First-principles data

Formula; Space group; Case; Method; Remark; Result
YAG (yttrium aluminium garnet); -; La on the Al site (LaAl), site 16a, first coordination shell 6 × O, average site–O distance 1.92 Å; HSE06; this charge state isn't settled; "nearest-neighbour La–O distance, charge state -1 2.29 Å; La displacement from the ideal lattice site, charge state -1 0.08 Å"
ferroelectric LiTaO3; R3c; La on Ta's site; r²SCAN; -; "nearest-neighbour La–O distance, charge state +4 2.22 Å; La displacement from the ideal lattice site, charge state +4 0.44 Å; nearest-neighbour La–O distance, charge state +2 2.19 Å; La displacement from the ideal lattice site, charge state +2 0.37 Å; nearest-neighbour La–O distance, charge state -1 2.22 Å; La displacement from the ideal lattice site, charge state -1 0.25 Å"
monoclinic hafnium(IV) oxide; -; La on the Hf site (LaHf); HSE06; -; "nearest-neighbour La–O distance, charge state +1 2.22 Å; La displacement from the ideal lattice site, charge state +1 0.12 Å; nearest-neighbour La–O distance, charge state -1 2.22 Å; La displacement from the ideal lattice site, charge state -1 0.11 Å"
B-ditantalum pentoxide; -; La on the Ta site (LaTa); r²SCAN; -; "nearest-neighbour La–O distance, charge state +4 2.24 Å; La displacement from the ideal lattice site, charge state +4 0.58 Å; nearest-neighbour La–O distance, charge state +2 2.25 Å; La displacement from the ideal lattice site, charge state +2 0.48 Å; nearest-neighbour La–O distance, charge state 0 2.26 Å; La displacement from the ideal lattice site, charge state 0 0.46 Å"
cubic strontium titanium trioxide; -; La on the Sr site (LaSr); HSE06; -; "nearest-neighbour La–O distance, charge state +1 2.69 Å; La displacement from the ideal lattice site, charge state +1 0.01 Å"
tetragonal perovskite barium metatitanate; -; La on the Ti site (LaTi); DD-RSH-CAM; the perfect host is probably unstable at 0 K; "nearest-neighbour La–O distance, charge state 0 2.25 Å; La displacement from the ideal lattice site, charge state 0 0.11 Å; nearest-neighbour La–O distance, charge state -1 2.25 Å; La displacement from the ideal lattice site, charge state -1 0.06 Å"